At the LDA level, Pt<sub>2</sub>NiCuAl<sub>6</sub> [#156] (remark: doubtful: it includes the strain energy of another functional's geometry) shows an E<sub>form</sub> of -0.70 eV/atom.
According to HSE06, a neutral Si vacancy (site 2 of 9) in SnSi3 [Pm] (24-atom cell, Si-rich) (remark: doubtful: it includes the strain energy of another functional's geometry) has a defect formation energy of 1.24 eV.
According to LDA, a two-dimensional structure of manganese disulfide (MnS<sub>2</sub>) [#164] (1 layer thick) has an electron work function of 5.85 eV.
According to r²SCAN, the PtCu<sub>3</sub>(100) surface [#139] (9.3-Å-thick slab) (remark: doubtful) has a DOS within ~0.2 eV of E<sub>F</sub> of 0.276 states/eV per atom.